Calculated properties

monoclinic HfO2 (P21/c), C on O's site next to N on O's site, charge +2, spin 1/2, on the O site with 3 Hf at a mean 2.08 Å and the O site with 3 Hf at a mean 2.08 Å, about C1 symmetry, nucleus: O with 4 Hf at 2.11 to 2.32 Å, 3.52 Å from the atom with the most spin
functional: HSE06
principal component of A(¹⁷O) with the smallest absolute value: -4.52 MHz
¹⁷O principal hyperfine coupling constant (middle by magnitude): -4.55 MHz
largest-magnitude principal value of the ¹⁷O hyperfine tensor: -9.55 MHz
core-polarisation term of the isotropic ¹⁷O HFCC: 1.12 MHz